First-principles data

Task: estimate the r²SCAN shifted to the HSE06 gap result for TlRbCs2F4 [P2/m, #10].
Answer: direct absorption onset at α = 1 μm⁻¹ 5.58 eV, theoretical absorption onset energy minus bandgap 0.30 eV, direct absorption onset at α = 10 μm⁻¹ 5.71 eV, α_direct at λ = 589 nm 0.00 per μm and ideal solar cell efficiency for a 0.5 μm thick absorber with direct absorption only 0.0 %

Q: What does DFT-r2SCAN give for AgCa4O5 [I4/m, #87]?
A: The magnetic moment is 0.0 μ_B/atom.

Task: estimate the r²SCAN+rVV10 result for Rb2CaSe2O6 [R-3m, #166].
Answer: convex hull distance ΔE_hull 74 meV atom⁻¹, cohesion energy 4.19 eV atom⁻¹ and ρ_calc 3.10 g/cm^3

Task: estimate the DFT-r2SCAN result for Al4Pt3Y2Si [P-4m2, #115].
Answer: Y 4d partial density of states at the Fermi level per eV per Y atom 0.93, Pt 5d partial density of states at the Fermi level per eV per Pt atom 0.25, Al 3p partial density of states at the Fermi level per eV per Al atom 0.48 and Si 3p partial density of states at the Fermi level per eV per Si atom 0.23

Q: What does DFT-r2SCAN give for Sc6Si2AsSe3 [C2/m]?
A: The elastic modulus c44 is 74.6 GPa, the elastic modulus c55 is 50.8 GPa, the elastic modulus c66 is 46.9 GPa, the elastic modulus c15 is 11.8 GPa, the elastic modulus c25 is -6.0 GPa and the elastic modulus c35 is -6.4 GPa.

Task: estimate the r²SCAN+U result for FeCoBiO5 [Pbam, #55].
Answer: Bi 6s orbital occupancy per atom 1.6, EF-referenced center of mass of the occupied Bi 6s partial DOS -8.77 eV, Bi 6p orbital occupancy per atom 1.2, EF-referenced center of mass of the occupied Bi 6p partial DOS -4.55 eV, Co 3d orbital occupancy per atom 7.1 and EF-referenced center of mass of the occupied Co 3d partial DOS -2.66 eV

Q: What does DFT-r2SCAN give for Sn3In [P21/m, #11]?
A: The EFG tensor eigenvalue Vzz for In is -2.61 ×10²¹ V/m², the quadrupole asymmetry parameter for indium is 0.05, the size of the In NMR quadrupolar coupling CQ is 48.8 MHz and the frequency of the uppermost In NQR line is 8.13 MHz.

Q: What does r²SCAN+rVV10 give for GaSBr [Pmn21, #31]?
A: The ΔHf is -0.9 eV atom⁻¹.